Pnma GeSe(100) on Pnma BeAl2O4(010), fit 2
functional: r2SCAN+rVV10
work of separation: 0.582 J/m²
shortest distance across: 2.00 Å
interface dipole: 0.0680 eV

GdScO₃(001)/InGaP₂(100) [zincblende (110)] stack
functional: r2SCAN+rVV10
work of separation: 1.52 J/m²
shortest distance across: 1.92 Å
interface dipole: -1.45 eV

Pnnm FeSe2(101) on C2/m Ga2O3(100)
functional: r2SCAN+rVV10
work of separation: 0.455 J/m²
shortest distance across: 2.87 Å
interface dipole: -0.438 eV

Mo(110)/BaBiO₃(111) stack
functional: r2SCAN+rVV10
remark: this method failed a lab check: work of separation
work of separation: 3.47 J/m²

Co₂Al₉(101)/V₂AlC(0001) stack
functional: r2SCAN+rVV10
work of separation: 4.18 J/m²
shortest distance across: 2.29 Å
contact potential: -0.660 eV

Cu₂GeS₃(010)/In₄Sn₃O₁₂(001) stack
functional: r2SCAN+rVV10
work of separation: 1.12 J/m²
shortest distance across: 1.77 Å
interface dipole: 0.0602 eV

Au(111)/PtSb(101̄0) stack, fit 4
functional: r2SCAN+rVV10
work of separation: 1.42 J/m²
shortest distance across: 2.62 Å
contact potential: 0.593 eV

P63/mmc Zr2InN(0001) on R-3m Ba2NF(10-14)
functional: r2SCAN+rVV10
remark: this method failed a lab check: work of separation
work of separation: 1.85 J/m²

La₂O₂Se(011̄1)/KLaO₂(101̄4) stack, fit 2
functional: r2SCAN+rVV10
work of separation: 0.653 J/m²
shortest distance across: 2.37 Å
interface dipole: 1.56 eV

Nb(100)/Nb₅N₆(101̄0) stack
functional: r2SCAN+rVV10
work of separation: 4.35 J/m²
shortest distance across: 2.07 Å
contact potential: 0.0372 eV

Fm-3m Au(100) on P4mm BaTiO3(100)
functional: r2SCAN+rVV10
remark: this method failed a lab check: work of separation
work of separation: 0.990 J/m²

Ba₃MgNb₂O₉(112̄0)/cubic ZrO₂(110) stack
functional: r2SCAN+rVV10
work of separation: 1.65 J/m²
shortest distance across: 2.01 Å
interface dipole: 0.357 eV

hexagonal NbN(101̄0)/KH(100) stack
functional: r2SCAN+rVV10
remark: this method failed a lab check: work of separation
work of separation: 0.416 J/m²

P63/mmc RhTe(10-10) on P-4m2 AlGaAs2(100) [zincblende (110)]
functional: r2SCAN+rVV10
remark: this method failed a lab check: work of separation
work of separation: 1.19 J/m²

Be(0001) on La2O3(0001) (A-type sesquioxide structure)
functional: r2SCAN+rVV10
remark: this method failed a lab check: a work of adhesion's change between two substrates
work of separation: 1.28 J/m²
work of adhesion (at most twice the metal's surface energy): 1.28 J/m²
contact angle: 111 degrees

Cmcm La3TaO7(001) on Immm LiC(011)
functional: r2SCAN+rVV10
work of separation: 1.79 J/m²
shortest distance across: 1.92 Å
interface dipole: 0.302 eV

P-6m2 TaN(10-11) on Cmc21 MoP2(111)
functional: r2SCAN+rVV10
work of separation: 4.07 J/m²
shortest distance across: 2.49 Å
contact potential: -0.653 eV

I41/amd YSi2(103) on P6/mmm BaAg5(10-10)
functional: r2SCAN+rVV10
work of separation: 1.54 J/m²
shortest distance across: 2.41 Å
contact potential: 0.410 eV

DyCl₃(021)/CeO₂(111) stack
functional: r2SCAN+rVV10
work of separation: 0.452 J/m²
shortest distance across: 2.30 Å
interface dipole: 1.26 eV

InS(100)/InGaSb₂(100) [zincblende (110)] stack
functional: r2SCAN+rVV10
work of separation: 0.508 J/m²
shortest distance across: 2.45 Å
interface dipole: 1.21 eV

LaTaO₄(100)/ZnF₂(100) stack
functional: r2SCAN+rVV10
work of separation: 0.888 J/m²
shortest distance across: 1.95 Å
interface dipole: -1.26 eV

Ba₃SnO(111)/Mo(111) stack, fit 2
functional: r2SCAN+rVV10
work of separation: 2.09 J/m²
shortest distance across: 2.83 Å
contact potential: -1.41 eV

PtSn₂(111)/hexagonal NbN(101̄1) stack
functional: r2SCAN+rVV10
work of separation: 2.67 J/m²
shortest distance across: 2.74 Å
contact potential: 0.638 eV

MgSb₂O₆(001)/Ba₄As₂O(001) stack
functional: r2SCAN+rVV10
work of separation: 1.84 J/m²
shortest distance across: 2.48 Å
interface dipole: 1.64 eV